Computed values

Calculations on N replacing O (NO) (6-fold site) in Sr2HfRuO6 in I4/m, No. 87 (16.7% N) with LAK yield an electronic DOS in a window of about ±0.4 eV centered on the Fermi energy of 0.080 states/eV per atom, a spin polarisation in the vicinity of the Fermi level of 16.90 %, a total magnetic moment per cell of 2.998 μ_B and a maximum local spin moment of 1.772 μ_B.

With LDA, we obtain for Ga5Al3N3Sb4As in P3m1, No. 156 an electronic DOS in a window of about ±0.4 eV centered on the Fermi energy of 0.243 states/eV per atom.

With PBE+D3(BJ), we obtain for Bi replacing Se (BiSe) (site 3 of 5) in Ti2ZrSSe5 in P3m1, No. 156 (5% Bi) an electronic DOS in a window of about ±0.4 eV centered on the Fermi energy of 0.353 states/eV per atom.

With PBE, we obtain for In replacing Ag (InAg) in Ag3Li3Ga2 in P-6m2, No. 187 (1 in 9) an electronic DOS in a window of about ±0.4 eV centered on the Fermi energy of 0.331 states/eV per atom.

Calculations on a neutral Pt vacancy (VPt) in PtPdTe2Se2 in Pm, No. 6 (24-atom cell) with LDA yield an electronic DOS in a window of about ±0.4 eV centered on the Fermi energy of 0.458 states/eV per atom.

Calculations on Ta3AlSi2C5 in Cm, No. 8 with PBE yield an electronic DOS in a window of about ±0.4 eV centered on the Fermi energy of 0.175 states/eV per atom.

Calculations on a neutral Ni-on-Al antisite (NiAl) (site 2 of 2) in PtNiAl2 in I4/mmm, No. 139 (32-atom cell) with r2SCAN yield an electronic DOS in a window of about ±0.4 eV centered on the Fermi energy of 0.447 states/eV per atom.

With vdW-DF-cx, we obtain for MoSi2-type Hf2Cu in I4/mmm, No. 139 (under -0.8% of biaxial strain in the (001) plane) an electronic DOS in a window of about ±0.4 eV centered on the Fermi energy of 0.578 states/eV per atom.

With PBEsol, we obtain for Pt replacing Co (PtCo) in CsCl-type CoSi in Pm-3m, No. 221 (12.5% Pt) an electronic DOS in a window of about ±0.4 eV centered on the Fermi energy of 0.760 states/eV per atom, a spin polarisation in the vicinity of the Fermi level of -27.42 %, a total magnetic moment per cell of 2.514 μ_B and a maximum local spin moment of 0.404 μ_B.

With PBE+D3(BJ), we obtain for PtTe2 in P-3m1 (remark: doubtful) an electronic DOS in a window of about ±0.4 eV centered on the Fermi energy of 0.379 states/eV per atom.

With RPBE, we obtain for Zn replacing Al (ZnAl) (next to 2 Al and 1 In) in ordered LaAl1.5In0.5 in Pmm2, No. 25 (16.7% Zn) an electronic DOS in a window of about ±0.4 eV centered on the Fermi energy of 0.665 states/eV per atom.

With PBEsol, we obtain for Cd replacing Ag (CdAg) (site 3 of 4) in AgAlTe2 in Pm, No. 6 (25% Cd) an electronic DOS in a window of about ±0.4 eV centered on the Fermi energy of 0.468 states/eV per atom.

With PBE, we obtain for CaLaSn in P6_3/mmc, No. 194 an electronic DOS in a window of about ±0.4 eV centered on the Fermi energy of 0.756 states/eV per atom.

With r2SCAN+rVV10, we obtain for ZrMoTe4 in P2_1/m, No. 11 an electronic DOS in a window of about ±0.4 eV centered on the Fermi energy of 0.367 states/eV per atom.

With LDA, we obtain for ScCuSi in P-62m, No. 189 an electronic DOS in a window of about ±0.4 eV centered on the Fermi energy of 0.253 states/eV per atom.

Calculations on a neutral In-on-Au antisite (InAu) in LiAuCuIn in F-43m, No. 216 (32-atom cell) with PBEsol yield an electronic DOS in a window of about ±0.4 eV centered on the Fermi energy of 0.269 states/eV per atom.

With PBEsol, we obtain for a neutral Hf vacancy (site 2 of 2) in Hf3Ti2N5 in R-3m (40-atom cell) an electronic DOS in a window of about ±0.4 eV centered on the Fermi energy of 0.347 states/eV per atom.

With PW91, we obtain for Mn replacing Ru (MnRu) in Ru2CoNiAl4 in R-3m, No. 166 (1 in 8) an electronic DOS in a window of about ±0.4 eV centered on the Fermi energy of 0.329 states/eV per atom, a total magnetic moment per cell of 0.000 μ_B and a maximum local spin moment of 0.000 μ_B.

With PBE, we obtain for a neutral N interstitial in PtZn2 in Fm-3m (24-atom cell) an electronic DOS in a window of about ±0.4 eV centered on the Fermi energy of 0.303 states/eV per atom.

Calculations on NbTi3C4 in Pmmm, No. 47 with PBEsol yield an electronic DOS in a window of about ±0.4 eV centered on the Fermi energy of 0.262 states/eV per atom.

Calculations on a neutral Si vacancy (site 3 of 6) in Ti2TaNbSi8 in Cm (24-atom cell) with PBEsol yield an electronic DOS in a window of about ±0.4 eV centered on the Fermi energy of 0.306 states/eV per atom.

With r2SCAN, we obtain for Co replacing Pd (CoPd) in PdSe2 in Pa-3, No. 205 (25% Co) an electronic DOS in a window of about ±0.4 eV centered on the Fermi energy of 0.604 states/eV per atom.

With r2SCAN+SOC, we obtain for Sb substituting for Si (next to 6 Si, 5 Ti and 1 W) in WTi3Si2Ge2 in Pm (1 in 8) an electronic DOS in a window of about ±0.4 eV centered on the Fermi energy of 0.530 states/eV per atom.

Calculations on the neutral H interstitial (H_i) in GeSi2C2Sn in P3m1, No. 156 (24-atom cell) with PBEsol yield an electronic DOS in a window of about ±0.4 eV centered on the Fermi energy of 0.091 states/eV per atom.